We ran LAK on r2SCAN geometries on an In atom (bonded to 6 O; 3.39 Å from the defect) at interstitial H (charge +1; as a hydroxyl; nearest metals Ga at 2.4 Å, Zn at 2.4 Å, In at 3.1 Å, Ga at 3.3 Å and Ga at 3.3 Å) in low-density amorphous InGaZnO₄ (5.24 g/cm³) (remark: such values missed their lab check, which had only other elements; a learned potential made the glass) and found that its C_Q(¹¹⁵In) is 184 MHz.